Calculated properties

transition-state theory on r2SCAN+rVV10 with RPBE's prefactor predicts that a single P atom adsorbed on Co(0001) (remark: this method missed its lab check on barriers; the program warned about an electronic state; only a scale, as the barrier is under 3 kT) has a jump rate per path along the easiest diffusion direction at 100 °C of 2.3e+11 s⁻¹, a jump rate per path along the easiest diffusion direction at 250 °C of 5.3e+11 s⁻¹ and a jump rate per path along the easiest diffusion direction at 400 °C of 8.3e+11 s⁻¹. transition-state theory on RPBE with r2SCAN+rVV10's prefactor gives one Mo adatom on the Ru(0001) surface biaxially compressed by 3% (remark: not checked against measurements) a jump rate per path along the easiest diffusion direction at 25 °C of 4700 s⁻¹, a jump rate per path along the easiest diffusion direction at 100 °C of 280000 s⁻¹, a jump rate per path along the easiest diffusion direction at 250 °C of 2.9e+07 s⁻¹ and a jump rate per path along the easiest diffusion direction at 400 °C of 3.8e+08 s⁻¹. transition-state theory on RPBE with r2SCAN+rVV10's prefactor gives one Ir adatom on the Mo(110) surface biaxially compressed by 1.5% (remark: not checked against measurements) a jump rate per path along the easiest diffusion direction at 25 °C of 0.34 s⁻¹, a jump rate per path along the easiest diffusion direction at 100 °C of 120 s⁻¹, a jump rate per path along the easiest diffusion direction at 250 °C of 88000 s⁻¹ and a jump rate per path along the easiest diffusion direction at 400 °C of 3.5e+06 s⁻¹. transition-state theory on r2SCAN+rVV10 gives a single Co atom adsorbed on Cu(111) (remark: this method missed its lab check on barriers; only a scale, as the barrier is under 3 kT) a jump rate per path along the easiest diffusion direction at 25 °C of 5e+11 s⁻¹, a jump rate per path along the easiest diffusion direction at 100 °C of 6.7e+11 s⁻¹, a jump rate per path along the easiest diffusion direction at 250 °C of 9.3e+11 s⁻¹ and a jump rate per path along the easiest diffusion direction at 400 °C of 1.1e+12 s⁻¹. transition-state theory on r2SCAN+rVV10 predicts that an isolated Ru adatom on Ta(110) with 25% Au in the top layer (remark: not checked against measurements; the added element's arrangement is assumed) has a jump rate per path along the easiest diffusion direction at 25 °C of 4e-11 s⁻¹, a jump rate per path along the easiest diffusion direction at 100 °C of 1.5e-06 s⁻¹, a jump rate per path along the easiest diffusion direction at 250 °C of 0.26 s⁻¹ and a jump rate per path along the easiest diffusion direction at 400 °C of 200 s⁻¹. transition-state theory on r2SCAN+rVV10 gives a single Mo adatom on W(110) with Ta in a quarter of its top layer (remark: not checked against measurements; the added element's arrangement is assumed) a jump rate per path along the easiest diffusion direction at 25 °C of 7.6e-12 s⁻¹, a jump rate per path along the easiest diffusion direction at 100 °C of 4.1e-07 s⁻¹, a jump rate per path along the easiest diffusion direction at 250 °C of 0.10 s⁻¹ and a jump rate per path along the easiest diffusion direction at 400 °C of 100 s⁻¹. transition-state theory on RPBE with PBEsol's prefactor gives a single Ru atom adsorbed on Ir(110) (remark: the same calculation in r2SCAN+rVV10 missed its lab check on barriers; functionals disagree on its spin) a jump rate per path along the easiest diffusion direction at 25 °C of 0.41 s⁻¹, a jump rate per path along the easiest diffusion direction at 100 °C of 130 s⁻¹, a jump rate per path along the easiest diffusion direction at 250 °C of 92000 s⁻¹ and a jump rate per path along the easiest diffusion direction at 400 °C of 3.5e+06 s⁻¹.